First-principles data

1. gas-phase dissociation Si(CH2SiMe3)F3 → Si(CH2SiMe3)F2 + F: r2SCAN-D4//ωB97X-D3(BJ) (remark: not checked against measurements) bond dissociation energy at 0 K 6.87 eV
2. the gas-phase dissociation SiF3(StBu) → SiF2(StBu) + F: ωB97M-V//ωB97X-D3(BJ) (remark: not checked against measurements) bond dissociation energy at 0 K 6.90 eV
3. gas-phase dissociation B(CH2tBu)Cl2 → B(CH2tBu)Cl + Cl: ωB97M-V//ωB97X-D3(BJ) (remark: not checked against measurements) bond dissociation energy at 0 K 5.22 eV
4. gas-phase dissociation RhMe(CO) → Rh(CO) + CH3: B2GP-PLYP-D3(BJ)//ωB97X-D3(BJ) (remark: not checked against measurements) bond dissociation energy at 0 K 2.35 eV
5. the gas-phase dissociation AlMe2(SiCl3) → AlMe(SiCl3) + CH3: B2GP-PLYP-D3(BJ)//ωB97X-D3(BJ) (remark: not checked against measurements) bond dissociation energy at 0 K 3.39 eV
6. CoCl₂(AsH₃)(g) dissociating to CoCl₂(g) and AsH₃(g): CCSD(T)//ωB97X-D3(BJ) (remark: not checked against measurements) bond dissociation energy at 0 K 0.52 eV
7. the gas-phase dissociation TaCl4(NHtBu) → TaCl4 + NHtBu: ωB97M-V//ωB97X-D3(BJ) (remark: not checked against measurements) bond dissociation energy at 0 K 3.38 eV
8. gas-phase dissociation InMe2(OSiMe3) → InMe2 + OSiMe3: B2GP-PLYP-D3(BJ)//ωB97X-D3(BJ) (remark: not checked against measurements) bond dissociation energy at 0 K 4.31 eV